Simulation summary

DFT (r2SCAN) run on triclinic Zr10ON10 [P1] finished: volume = 12.5 Å³/atom
r2SCAN+rVV10 run on rhombohedral VMn3S4 [R-3m] finished: volume = 16.7 Å³/atom